Computed values

bare (110) face of NiAl, surface Ni atom (bonded to 6 Al and 4 Ni, and to 2 C of the adsorbate; 0.1 Å above the adsorbate-free surface's top heavy atom; one of 2 alike) beside intact adsorbed C2H2, adsorbed at a surface density of 1.08 × 10¹⁴ per cm²
functional: r2SCAN+rVV10
minimum Ni–Al bond length: 2.46 Å
maximum Ni–Al bond length: 2.61 Å
minimum Ni–Ni bond length: 2.84 Å
longest Ni–Ni bond length: 2.99 Å
shortest Ni–C bond length to the adsorbate: 2.08 Å
largest Ni(surface)–C(adsorbate) bond distance: 2.09 Å